| Crystal | Symmetry | Functional | Result |
|---|---|---|---|
| K2CdZrSe4 | P2/m | r²SCAN + spin-orbit coupling | VB spin splitting 0.00 meV; VB spin-splitting coefficient α 0.00 eV Å; conduction band spin-splitting energy 0.00 meV; spin-splitting parameter α of the conduction band 0.00 eV Å |
| RbCl5 | Cm | r²SCAN + spin-orbit coupling | VB spin splitting 0.00 meV; conduction band spin-splitting energy 1 meV |
| AcCuCl4 | I41/a | r²SCAN + spin-orbit coupling | VB spin splitting 0.00 meV; VB spin-splitting coefficient α 0.00 eV Å; conduction band spin-splitting energy 0.00 meV; spin-splitting parameter α of the conduction band 0.00 eV Å |
| C4H6N11NaO2 | C2/c | r²SCAN + spin-orbit coupling | VB spin splitting 0.00 meV; VB spin-splitting coefficient α 0.00 eV Å; conduction band spin-splitting energy 0.00 meV; spin-splitting parameter α of the conduction band 0.00 eV Å |
| C13H15Cl2NO3Ru | P-1 | r²SCAN + spin-orbit coupling | VB spin splitting 0.00 meV; VB spin-splitting coefficient α 0.00 eV Å; conduction band spin-splitting energy 0.00 meV; spin-splitting parameter α of the conduction band 0.00 eV Å |
| RbTeSe | C2 | r²SCAN + spin-orbit coupling | VB spin splitting 43 meV; VB spin-splitting coefficient α 0.22 eV Å; conduction band spin-splitting energy 85 meV; spin-splitting parameter α of the conduction band 0.78 eV Å |
| Sr3Ac2UN6 | C2/m | r²SCAN + spin-orbit coupling | VB spin splitting 0.00 meV; VB spin-splitting coefficient α 0.00 eV Å; conduction band spin-splitting energy 0.00 meV; spin-splitting parameter α of the conduction band 0.00 eV Å |
| TlHS4 | P-1 | r²SCAN + spin-orbit coupling | VB spin splitting 0.00 meV; VB spin-splitting coefficient α 0.00 eV Å; conduction band spin-splitting energy 0.00 meV; spin-splitting parameter α of the conduction band 0.00 eV Å |
| Rb2Ga2Sb2Se | C2/m | r²SCAN + spin-orbit coupling | VB spin splitting 0.00 meV; VB spin-splitting coefficient α 0.00 eV Å; conduction band spin-splitting energy 0.00 meV; spin-splitting parameter α of the conduction band 0.00 eV Å |
| KBrCl3 | P1 | r²SCAN + spin-orbit coupling | VB spin splitting 13 meV; VB spin-splitting coefficient α 0.10 eV Å; conduction band spin-splitting energy 12 meV; spin-splitting parameter α of the conduction band 0.12 eV Å |
| Na3Mg2TaO6 | C2/m | r²SCAN + spin-orbit coupling | VB spin splitting 0.00 meV; VB spin-splitting coefficient α 0.00 eV Å; conduction band spin-splitting energy 0.00 meV; spin-splitting parameter α of the conduction band 0.00 eV Å |
| C16H18N2O3S | P-1 | r²SCAN + spin-orbit coupling | VB spin splitting 0.00 meV; VB spin-splitting coefficient α 0.00 eV Å; conduction band spin-splitting energy 0.00 meV; spin-splitting parameter α of the conduction band 0.00 eV Å |
| CdAlSbS | R3m | r²SCAN + spin-orbit coupling | VB spin splitting 0.00 meV; conduction band spin-splitting energy 1 meV; spin-splitting parameter α of the conduction band 0.16 eV Å |
| Ba2RuN2 | I4/mmm | r²SCAN + spin-orbit coupling | VB spin splitting 0.00 meV; VB spin-splitting coefficient α 0.00 eV Å; conduction band spin-splitting energy 0.00 meV; spin-splitting parameter α of the conduction band 0.00 eV Å |
| Cs2SiH4F2 | C2/m | r²SCAN + spin-orbit coupling | VB spin splitting 0.00 meV; VB spin-splitting coefficient α 0.00 eV Å; conduction band spin-splitting energy 0.00 meV; spin-splitting parameter α of the conduction band 0.00 eV Å |
| ZnTiF6 | R-3 | r²SCAN + spin-orbit coupling | VB spin splitting 0.00 meV; VB spin-splitting coefficient α 0.00 eV Å; conduction band spin-splitting energy 0.00 meV; spin-splitting parameter α of the conduction band 0.00 eV Å |